trigonal Ca1 Cs6 O8 Te1 V2 (space group P-3m1)
functional: an optimally tuned hybrid (PBE-based)
tuned share of exact exchange at short range: 44.8 %
spread of the Wannier function that it's tuned on: 3.91 Å²

BeGa2SiN4 (space group Pna21)
functional: an optimally tuned hybrid (PBE-based)
tuned share of exact exchange at short range: 26.3 %
spread of the Wannier function that it's tuned on: 1.40 Å²